First-principles data

Formula, Case, Functional, Remark, Intensity-weighted ⟨ν̃_harm⟩ [1/cm]
a-SiO2 terminated by OH at an areal density of 4.1 nm⁻², "band of the symmetric C-H stretch of CH2 bonded to C and N (2 modes per cell) at the reacting site before the step O-H* + (O)2Hf(NEtMe)2* → (O)3Hf(NEtMe)* + HNEtMe (earlier: Hf(NEtMe)4 binds at O-H and loses NEtMe as HNEtMe, then the grafted group loses NEtMe as HNEtMe to another O-H), simulation cell of 1.5 nm²", GGA-PBEsol, "such values missed their lab check in r2SCAN+rVV10; one small patch, and a learned potential made the glass", 2883